Calculated properties

compound	space group	theory	result
C4NbTi4	I4/m	r²SCAN	volume 11 Å³/atom
Co8VY3	R-3m	r²SCAN	density 7.32 g/cm³; energy above competing phases 110 meV/atom; cohesive energy 4.60 eV/atom; states at Fermi level 0.97 per eV per atom
ordered InAs0.2P0.8	I-4	r2SCAN+rVV10	energy of formation -0.4 eV/atom
LiB6C	Amm2	the study of doping limits (r2SCAN, against HSE06's band edges)	n-type doping limit below the conduction-band bottom -0.59 eV; p-type doping limit above the valence-band top -0.24 eV